Simulation summary

- W-Mo compound WMo in Cmmm, -2% (010) biaxial strain: PET-OMat-S (machine-learned potential) E_strain 19.62 meV atom⁻¹, average of the two in-plane principal stresses (tension taken as positive) -10.23 GPa
- body-centered cubic strontium: LAK density of states N(E) averaged over approximately E_F ± 0.2 eV 1.665 states/eV per atom, Fermi velocity averaged over the Fermi surface 3.135 10⁵ m/s
- beryllium iron carbide (Be3Fe20C6) in Fm-3m: PBE E_f 0.0 eV atom⁻¹
- CuCl in Fm-3m: PBEsol density ρ 5.246 g/cm³, ⟨d_NN⟩ 2.502 angstrom, lattice constant a 5.005 angstrom, mean bond length between the Cu site and its 6 nearest neighbours 2.502 angstrom; vs lab value: CuCl (cubic, F-43m): density = 4.14 g/cm³ (298 K)
- SnGeTe2 in Cm: revPBE atomic volume 33 Å³ per atom
- TaNb3S8 in Cmmm: PBEsol theoretical bandgap 0.0 eV
- NaCrSn2O6 in C2/c: PBE+U lattice constant a 10.59 angstrom, lattice parameter b 9.390 angstrom, lattice parameter c 5.253 angstrom, conventional-cell β 90.30 deg
- indium aluminum oxide (InAlO3) in R3m: PBE C33 302.9 GPa, C44 101.6 GPa, ν_VRH 0.296, speed of sound (longitudinal, polycrystalline) 7.282 km s⁻¹, polycrystalline shear wave velocity 3.919 km s⁻¹, Debye characteristic temperature from elastic data 581.3 K
- barium lead zirconium oxide (BaPbZr2O6) in P4/mmm, uniaxial [110] strain of -1.5%: revPBE atomic volume 15 Å³ per atom
- Re2S3Se, two-dimensional crystal: HSE06 theoretical bandgap 0.0 eV
- C12GeSn in R3m: AM05 density of states N(E) averaged over approximately E_F ± 0.4 eV 0.103 states/eV per atom
- barium hafnium oxide (Ba2HfO4) in I4/mmm: WC theoretical bandgap 3.4 eV
- platinum tin telluride (Pt2SnTe6) in P-3m1, uniaxial [1-100] strain of -3%: PBE+D3(BJ) atomic volume 26 Å³ per atom
- Mn-Co-Fe compound MnCoFe6 in Pmm2: PBEsol density of states N(E) averaged over approximately E_F ± 0.2 eV 1.197 states/eV per atom
- scandium manganese antimonide (ScMn2Sb2) in P-3m1, -1.2% (0001) biaxial strain: MACE-MPA-0 (machine-learned potential) E_strain 1.489 meV atom⁻¹, average of the two in-plane principal stresses (tension taken as positive) -0.909 GPa
- Al3As2P in Imm2, uniaxial [010] strain of -0.5%: r²SCAN (remark: doubtful) CBM effective mass 0.32 m_e